{"compound": "MgScAu4Al2", "space_group": "R-3m", "method": "mTASK", "D(E) averaged from about 0.4 eV below to about 0.4 eV above E_F [states/eV per atom]": 0.346}
{"compound": "Ba₃PtAs₄", "space_group": "Immm", "method": "r2SCAN meta-GGA", "a-axis length [Å]": 5.133, "lattice constant b [Å]": 5.853, "c-axis lattice parameter [Å]": 16.20}
{"compound": "HfBr₂I₂", "space_group": "P-1", "system": "Te_{I} defect, 1 in 12", "method": "r2SCAN+D3(BJ)", "total spin magnetic moment of the cell [Bohr magnetons]": 1, "maximum atom-resolved spin moment [Bohr magnetons]": 0.534}
{"compound": "RhCo₄", "space_group": "P-6m2", "method": "r2SCAN meta-GGA", "a-axis length [Å]": 2.558, "c-axis lattice parameter [Å]": 20.31}
{"compound": "Mn₅FeCo₆(010) slab", "space_group": "Cmmm", "system": "11.9 Å film", "method": "HSE06 hybrid DFT", "D(E) averaged from about 0.2 eV below to about 0.2 eV above E_F [states/eV per atom]": 0.377, "DOS spin polarization near E_F [%]": -48.97, "maximum atom-resolved spin moment [Bohr magnetons]": 3.885}
{"compound": "Ir3Ni", "space_group": "P-6m2", "method": "GGA-PBEsol", "D(E) averaged from about 0.4 eV below to about 0.4 eV above E_F [states/eV per atom]": 1.337}
{"compound": "In₃S₄", "space_group": "I4₁/amd", "system": "Al_{In} defect (4-fold site), 1 in 12", "method": "DFT-LDA", "D(E) averaged from about 0.4 eV below to about 0.4 eV above E_F [states/eV per atom]": 0.233}
{"compound": "BaRh₂In(10-10) slab", "space_group": "P6₃/mmc", "system": "8.0 Å film", "method": "HISS", "remark": "doubtful: it includes the strain energy of another functional's geometry", "surface energy per unit area [J/m2]": 1.15}
{"compound": "CuO", "space_group": "P4₂/mmc", "method": "SevenNet-0 (machine-learned potential)", "incompressibility [GPa]": 138}
{"compound": "Fe₅Pd₇(100) slab", "space_group": "C2/m", "system": "19.8 Å film", "method": "GGA-PBEsol", "work function Φ [eV]": 4.51}
{"compound": "Fe₂RhPd", "space_group": "P4/mmm", "system": "Au_{Pd} defect, 1 in 8", "method": "r2SCAN meta-GGA", "D(E) averaged from about 0.4 eV below to about 0.4 eV above E_F [states/eV per atom]": 0.567, "total spin magnetic moment of the cell [Bohr magnetons]": 0.000, "maximum atom-resolved spin moment [Bohr magnetons]": 3.237}
{"compound": "NaSnBr3", "space_group": "Cmc21", "system": "sheet, 2 layers", "method": "HISS", "ionization potential [eV]": 7.06}
{"compound": "hexagonal VB₂", "system": "Al_{V} defect, 1 in 8", "method": "DFT-LDA", "D(E) averaged from about 0.4 eV below to about 0.4 eV above E_F [states/eV per atom]": 0.400}
{"compound": "ordered Hf₁.₅Ti₁.₅Si₂", "space_group": "Amm2", "method": "MS2", "calculated band gap [eV]": 0.00}
{"compound": "BaPdAlSi₂(100) slab", "space_group": "I-4m2", "system": "4.3 Å film", "method": "r2SCAN+rVV10", "D(E) averaged from about 0.2 eV below to about 0.2 eV above E_F [states/eV per atom]": 0.288}
{"compound": "CaZn₂Al₂", "space_group": "Cmme", "system": "Si_{Al} defect (5-fold site), 1 in 12", "method": "HSE06 hybrid DFT", "energy of substitution [eV]": -0.34}